DFT results

Crystal	Space group	Theory	Cell volume per atom [Å^3/atom]
Mn3FeO4F4	#5	r²SCAN+U	11
CsSnICl2	P4/mbm	HSE06 hybrid DFT	38
CaY2Ir6	#141	DFT (PBE)	18
BaRh2Zn	R-3m	r2SCAN meta-GGA	19